First-principles data

| Formula | System | Functional | Remark | Result |
|---|---|---|---|---|
| tin substituting for zinc together with added hydrogen near the amorphous Al2O3/amorphous InGaZn4O7 interface | 0.3 Å into the amorphous InGaZn4O7 from interface 1 | HISS | one site in one model; a metastable level in HSE06; the same calculation in HSE06 missed its lab check | E(+2/+1) − EV, with EV of amorphous InGaZn4O7 1.86 eV |
| interstitial oxygen near the interface between amorphous HfO2 and the underlying amorphous InGaZn4O7 | 2.8 Å into the amorphous InGaZn4O7 from interface 1, bonded to 1 In + 1 O + 1 Zn at charge +1, bonded to 1 Ga + 3 Zn at charge -2 | TASK | one site in one model; the glass itself may hold the carrier; the same calculation in HSE06 missed its lab check | E(+1/0) − EV, with EV of amorphous InGaZn4O7 0.01 eV |